First-principles data

[HSE06 + SOC] Ag₆SbAsS₆ (No. 146), electrons as charge carriers: thermopower at 900 K for a doping level of 1e+18 cm⁻³ = -649 uV/K, thermopower at 900 K for a doping level of 1e+19 cm⁻³ = -452 uV/K, thermopower at 900 K for a doping level of 1e+20 cm⁻³ = -261 uV/K, thermopower at 900 K for a doping level of 1e+21 cm⁻³ = -103 uV/K